LaRu6Si4Y (space group P6/mmm, No. 191) | RPBE (remark: doubtful: it includes the strain energy of another functional's geometry) | energy of mixing ΔE_mix (reference states: YRu3Si2 and LaRu3Si2, both in space group P6/mmm) 5.307 meV per atom